Al$_2$IrRhFe$_2$Zr$_2$ (P$\bar{4}$m2) by DFT-r2SCAN → magnetization M 0.00 Bohr magnetons per atom
Ba7AuSb2O2 (I4/mmm) by r²SCAN+rVV10 → magnetization M 0.00 Bohr magnetons per atom
PtPdRh (P3m1) by DFT-r2SCAN → magnetization M 0.51 Bohr magnetons per atom
Tl2RhW3O12 (C2/m) by DFT-r2SCAN → magnetization M 0.06 Bohr magnetons per atom